formula, symmetry, case, method, remark, substitution energy [eV]
ScInSe2, R3m, "Sb substituting for Se (site 1 of 2), 1 in 26", r2SCAN meta-GGA, -, 2.11
1T-PtSe2, "P-3m1, no. 164", "Zr_{Pt}, substitution level 1/9", rVV10, -, -1.84
Ag2S, "Cmcm, no. 63", "Pt_{Ag} (6-fold site), substitution level 1/16", r2SCAN meta-GGA, -, 0.76
RbCdCrCl6, "P312, no. 149", "Ti_{Cr}, substitution level 1/6", HSE06 hybrid DFT, -, -1.86
YCuOSe, "P4/nmm, no. 129", "Ni_{Cu}, substitution level 1/8", DFT-LDA, doubtful: it includes the strain energy of another functional's geometry, 0.70
Y8CTe3S3, "R-3m, no. 166", "Se_{S}, substitution level 1/6", MACE-MPA-0 (machine-learned potential), -, 0.58
CaNi4B, "P6/mmm, no. 191", "C_{B}, substitution level 1/6", HSE06 hybrid DFT, doubtful: it includes the strain energy of another functional's geometry, 0.92
MnFeBr4, R-3m, "Te substituting for Br (next to 3 Mn), 1 in 16", DFT-LDA, doubtful: it includes the strain energy of another functional's geometry, 2.27
InAl2P3, "P3m1, no. 156", "Ge_{Al} (site 4 of 4), substitution level 1/16", r2SCAN meta-GGA, -, 2.12
Pd3In7, Im-3m, "Bi substituting for Pd, 1 in 12", vdW-DF2, doubtful, 1.81
Ti3C2Si, P63/mmc, "Nb substituting for Si, 1 in 8", r2SCAN+D3(BJ), -, 2.09
Ca3N, "P63/mcm, no. 193", "C_{N}, substitution level 1/6", r2SCAN+rVV10, -, 3.33
Ta3Mo8, "C2/m, no. 12", "Hf_{Ta} (site 2 of 2), substitution level 1/9", r2SCAN meta-GGA, -, 0.28
SnHg3Se4, "I-42m, no. 121", "Li_{Hg} (site 2 of 2), substitution level 1/12", rev-vdW-DF2, doubtful: it includes the strain energy of another functional's geometry, -1.87
TiMnGe, "Ima2, no. 46", "Sc_{Ti} (11-fold site), substitution level 1/12", GGA-PBEsol, -, 0.25
2H-WSe2, P63/mmc, "Al substituting for W, 1 in 8", r2SCAN-L, doubtful: it includes the strain energy of another functional's geometry, 2.33
Ca2SnO4, Pbam, "C substituting for O (5-fold site), 1 in 32", HSE06 hybrid DFT, doubtful: it includes the strain energy of another functional's geometry, 8.79
SrGa6, "P4/mmm, no. 123", "Hg_{Ga} (3-fold site), substitution level 1/24", GGA-PBEsol, -, 0.12
AgZn2GaSe4, Pm, "Sn substituting for Ga, 1 in 4", MS1, doubtful: it includes the strain energy of another functional's geometry, 1.09
Mn5Si3-type Zr5Si3, -, "Bi_{Zr} (8-fold site), substitution level 1/20", GGA-PBEsol, -, 3.08
VNiP, "P-62m, no. 189", "As_{P} (3-fold site), substitution level 1/9", DFT-LDA, doubtful: it includes the strain energy of another functional's geometry, 1.20
Y5Ge3, "P63/mcm, no. 193", "Sb_{Ge}, substitution level 1/12", MACE-MPA-0 (machine-learned potential), -, -0.30
TiNbZnSn, Pmmm, "Sb substituting for Sn, 1 in 8", r2SCAN+SOC, doubtful: it includes the strain energy of another functional's geometry, 0.07
HfRhPtZn, "I-4m2, no. 119", "Ni_{Pt}, substitution level 1/8", r2SCAN meta-GGA, -, 1.37